Calculated properties

compound; functional; remark; result
(SH)_Se in free-standing monolayer InSe; r2SCAN+rVV10; "depends on the cell's size; a lower bound, as the guest's own compounds aren't counted; not checked against measurements"; "formation energy when neutral (In-rich, with S from α-S and H from H2 gas) 0.23 eV; formation energy when neutral (Se-rich, with S from α-S and H from H2 gas) 1.43 eV"
substitutional H on the Te site in freestanding 2H-MoTe2 monolayer; r2SCAN+rVV10; "a lower bound, as the guest's own compounds aren't counted; not checked against measurements"; "neutral defect formation energy (Mo-rich, H from H2 gas) 1.65 eV; neutral defect formation energy (Te-rich, H from H2 gas) 1.98 eV"
substitutional H on the Se site in freestanding 2H-WSe2 monolayer; rev-vdW-DF2; not checked against measurements; neutral defect formation energy referenced to H2 gas and solid Se 2.54 eV
interstitial S inside the layer in free-standing monolayer WS2 (2H) under 2% biaxial compression; DFT-HSE06; "the same atoms are lower as another defect; not checked against measurements"; "q = 0 formation energy w.r.t. α-S 8.28 eV; ΔE_f, neutral charge state, W-rich conditions 9.63 eV; ΔE_f, neutral charge state, S-rich conditions 8.28 eV"
carbon atom replacing sulfur in a free-standing 1T-ZrS2 monolayer; r2SCAN+rVV10; "the same atoms are lower as another defect; a lower bound, as the guest's own compounds aren't counted; not checked against measurements"; "formation energy in the neutral charge state in the Zr-rich limit, with C referenced to graphite 2.56 eV; formation energy in the neutral charge state in the S-rich limit, with C referenced to graphite 5.15 eV"
free-standing 1T-SnS2 ML with CH in place of one S atom; rev-vdW-DF2; not checked against measurements; formation energy when neutral (from graphite, H2 gas and α-S) 3.28 eV
Se on W's site in free-standing monolayer WSSe (Janus 2H); r2SCAN+rVV10; not checked against measurements; formation energy when neutral (from solid Se and bcc W) 5.67 eV
Nb on Mo's site beside a vacancy of S in free-standing monolayer 2H-MoS2; rev-vdW-DF2; "a lower bound, as the guest's own compounds aren't counted; not checked against measurements"; "energy of formation when neutral, molybdenum-rich, taking niobium from its bcc crystal 1.13 eV; energy of formation when neutral, sulfur-rich, taking niobium from its bcc crystal -0.21 eV"
an adatom of Ge on free-standing monolayer GeSe (puckered); DFT-HSE06; "the same atoms are lower as another defect; not checked against measurements"; "formation energy when neutral (from diamond-structure Ge) 1.57 eV; ΔE_f, neutral charge state, Ge-rich conditions 1.57 eV; ΔE_f, neutral charge state, Se-rich conditions 1.93 eV"
B-site Al substitutional in a freestanding hexagonal BN sheet; rev-vdW-DF2; "depends on the cell's size; a lower bound, as the guest's own compounds aren't counted; not checked against measurements"; "E^f(q = 0) at the B-rich limit, Al chemical potential set by bulk fcc Al 2.54 eV; E^f(q = 0) at the N-rich limit, Al chemical potential set by bulk fcc Al -0.01 eV"
N_W defect in a free-standing WSi2N4 monolayer; r2SCAN+rVV10; not checked against measurements; formation energy when neutral (from N2 gas and bcc W) 10.00 eV
freestanding GaTe monolayer with one Te vacancy; r2SCAN+rVV10; not checked against measurements; "ΔH_f (neutral, Δμ_Te = 0, bulk Te reference) 2.58 eV; ΔE_f, neutral charge state, Ga-rich conditions 1.86 eV; ΔE_f, neutral charge state, Te-rich conditions 2.58 eV"
a vacancy of Se beside a vacancy of Se in free-standing monolayer PdSe2 (pentagonal); r2SCAN+rVV10; not checked against measurements; "ΔH_f (neutral, Δμ_Se = 0, bulk Se reference) 4.64 eV; ΔE_f, neutral charge state, Se-rich conditions 4.64 eV; ΔE_f, neutral charge state, Pd-rich conditions 4.13 eV"
Ti/arsenene (adatom on a free-standing β-phase monolayer); rev-vdW-DF2; "depends on the cell's size; not checked against measurements"; formation energy of the neutral defect relative to hcp Ti 1.03 eV
substitutional Os on the Mo site in freestanding 2H-MoSe2 monolayer; DFT-HSE06; "a hybrid suits the metal reservoir poorly; a lower bound, as the guest's own compounds aren't counted; not checked against measurements"; "E_form (neutral, Mo-rich, hcp Os reservoir) 2.77 eV; E_form (neutral, Se-rich, hcp Os reservoir) 0.46 eV"
Nb_Mo defect in a free-standing MoSi2N4 monolayer; DFT-HSE06; not checked against measurements; charge-neutral formation energy with respect to bcc niobium and bcc molybdenum -0.26 eV
an adatom of Hf on free-standing monolayer 1T-HfSe2; DFT-HSE06; "depends on the cell's size; not checked against measurements"; "formation energy of the neutral defect relative to hcp Hf 1.96 eV; ΔE_f, neutral charge state, Hf-rich conditions 1.96 eV; ΔE_f, neutral charge state, Se-rich conditions 6.61 eV"
Cl_S defect in a free-standing GaS monolayer; r2SCAN+rVV10; not checked against measurements; E_f (q = 0) relative to Cl2 gas and α-S 1.16 eV
Au on Pt's site beside a vacancy of Se in free-standing monolayer 1T-PtSe2; rev-vdW-DF2; "depends on the cell's size; not checked against measurements"; formation energy when neutral (from fcc Au, fcc Pt and solid Se) 2.78 eV
fluorine atom replacing sulfur in a free-standing 1T-HfS2 monolayer; DFT-HSE06; "depends on the cell's size; not checked against measurements"; E_f (q = 0) relative to F2 gas and α-S -1.66 eV
Co on Pt's site in free-standing monolayer 1T-PtS2; rev-vdW-DF2; not checked against measurements; formation energy when neutral (from hcp Co and fcc Pt) 0.71 eV
Cl_ad on free-standing monolayer PdS2 (pentagonal); rev-vdW-DF2; not checked against measurements; neutral defect formation energy referenced to Cl2 gas -0.06 eV